{"formula": "SiS2F5", "sg": "C2/m", "xc": "r2SCAN+D3(BJ)", "volume [Å³/atom]": 14.2}
{"formula": "Al6P5Sb", "sg": "#156", "xc": "GGA-PBEsol", "volume [Å³/atom]": 21.7}